Task: estimate the hybrid DFT (HSE06) result for the (100) surface of Ti5In2Sb in I4/mmm (10.4 Å film).
Answer: density of electronic states g(E) within roughly 0.2 eV on either side of the Fermi level 0.609 states/eV per atom

Q: What does DFT (r2SCAN) give for the (100) surface of Mn2FeCo in I4/mmm (3.4 Å film)?
A: The density of electronic states g(E) within roughly 0.2 eV on either side of the Fermi level is 0.765 states/eV per atom, the spin polarization P close to the Fermi level is -44.98 % and the largest single-site spin moment (m_max) is 3.858 μ_B.

Q: What does r²SCAN+SOC give for the (001) face of tetragonal TaRh2 in I4_1/amd (slab thickness = 12.0 Å)?
A: The density of electronic states g(E) within roughly 0.2 eV on either side of the Fermi level is 0.527 states/eV per atom.

Q: What does hybrid DFT (HSE06) give for the (010) face of orthorhombic SrZn2Al5 in Immm (slab thickness = 14.6 Å)?
A: The density of electronic states g(E) within roughly 0.2 eV on either side of the Fermi level is 0.315 states/eV per atom.

Task: estimate the DFT (PBEsol) result for the (110) face of cubic Nb3Cr in Fm-3m (slab thickness = 11.2 Å).
Answer: density of electronic states g(E) within roughly 0.2 eV on either side of the Fermi level 1.188 states/eV per atom

Task: estimate the hybrid DFT (HSE06) result for the (10-10) surface of YPd2Sn in P63/mmc (7.8 Å film).
Answer: density of electronic states g(E) within roughly 0.2 eV on either side of the Fermi level 0.589 states/eV per atom

Task: estimate the MS-PBEl result for a (311) film of YbAl3 (about 8 Å thick, with In for the outermost Al).
Answer: density of electronic states g(E) within roughly 0.2 eV on either side of the Fermi level 0.434 states/eV per atom

Q: What does DFT-LDA give for the (001) face of cubic AgS2 in Pa-3 (slab thickness = 6.1 Å)?
A: The density of electronic states g(E) within roughly 0.2 eV on either side of the Fermi level is 0.786 states/eV per atom.

Q: What does DFT (r2SCAN) give for monoclinic IrCo2 in C2/m?
A: The density of electronic states g(E) within roughly 0.2 eV on either side of the Fermi level is 0.787 states/eV per atom, the spin polarization P close to the Fermi level is -42.15 % and the largest single-site spin moment (m_max) is 1.954 μ_B.

Task: estimate the hybrid DFT (HSE06) result for a (110)-oriented film of PdAu8 (slab thickness ca. 12 Å, Miller indices {100} in the underlying cubic lattice, Cu substitution at the outermost Au positions) (remark: doubtful).
Answer: density of electronic states g(E) within roughly 0.2 eV on either side of the Fermi level 0.175 states/eV per atom

Q: What does DFT-LDA give for the (101) face of tetragonal AgAl6 in I4/mmm (slab thickness = 8.6 Å)?
A: The density of electronic states g(E) within roughly 0.2 eV on either side of the Fermi level is 0.411 states/eV per atom.

Task: estimate the DFT-LDA result for the (110) face of tetragonal Y3Ru2Zn in P4/mmm (slab thickness = 7.2 Å).
Answer: density of electronic states g(E) within roughly 0.2 eV on either side of the Fermi level 0.973 states/eV per atom